{"compound": "MgAl2O4 spinel", "space_group": "Fd-3m", "system": "Ru on Mg's site", "method": "HSE06", "q_min (lowest stable charge state) [e]": -1}